Computed values

PdCo6 in C2/m, (100) slab, d_slab = 11.8 Å by GGA-PBEsol -> mean distance to the closest neighbouring atom 2.378 Å, slab thickness between the outermost nuclei 11.09 Å, minimum interatomic distance 2.258 Å
WGeSi, (001) slab, ~12 Å thick ({110} of the parent tetragonal lattice), outermost Ge replaced by Hf by GGA-PBEsol -> mean distance to the closest neighbouring atom 2.574 Å, out-of-plane distance between the outermost atoms 10.59 Å, shortest interatomic distance between a substituted site and the remainder of the film 2.736 Å
ordered Ta0.5Nb0.5Sb in Imm2, (100) slab, d_slab = 9.2 Å by GGA-PBEsol -> mean distance to the closest neighbouring atom 2.757 Å, slab thickness between the outermost nuclei 7.819 Å, minimum interatomic distance 2.599 Å
CuIr in R-3m, (11-20) slab, d_slab = 8.0 Å by r²SCAN -> mean distance to the closest neighbouring atom 2.555 Å, slab thickness between the outermost nuclei 6.500 Å, minimum interatomic distance 2.529 Å
rutile VO2 in P4_2/mnm, (001) slab, d_slab = 7.0 Å by GGA-PBEsol -> mean distance to the closest neighbouring atom 1.820 Å, slab thickness between the outermost nuclei 5.593 Å, minimum interatomic distance 1.758 Å
Ti2SO in Imm2, (010) slab, d_slab = 6.1 Å by GGA-PBEsol -> mean distance to the closest neighbouring atom 2.078 Å, slab thickness between the outermost nuclei 4.472 Å, minimum interatomic distance 1.957 Å
BiPdSb in P-1, (110) slab, d_slab = 9.4 Å by GGA-PBE -> mean distance to the closest neighbouring atom 2.733 Å, slab thickness between the outermost nuclei 7.820 Å, minimum interatomic distance 2.664 Å
CaSi2, (11-20) slab, about 8 Å thick, with cadmium in place of the outermost calcium by GGA-PBEsol -> mean distance to the closest neighbouring atom 2.618 Å, out-of-plane distance between the outermost atoms 6.397 Å, shortest interatomic distance between a substituted site and the remainder of the film 3.190 Å
BiSbTe3 in P2/m, 2D sheet, thickness of 2 layers by PBE+D3(BJ) -> mean distance to the closest neighbouring atom 3.039 Å, out-of-plane distance between the outermost atoms 17.60 Å, mean interlayer d-spacing 10.09 Å
3R-NbSe2, 2D sheet, thickness of 2 layers by PBE+D3(BJ) -> mean distance to the closest neighbouring atom 2.597 Å, out-of-plane distance between the outermost atoms 9.622 Å, mean interlayer d-spacing 6.247 Å
Ni3S2 in R32, (10-11) surface, 8.1 Å film by GGA-PBE -> mean distance to the closest neighbouring atom 2.223 Å, slab thickness between the outermost nuclei 6.161 Å, minimum interatomic distance 2.199 Å
MgNSe3 in R-3, 2D sheet, 1-layer by PBE+D3(BJ) -> mean distance to the closest neighbouring atom 2.053 Å, out-of-plane distance between the outermost atoms 3.318 Å, unit cell dimension a 5.991 Å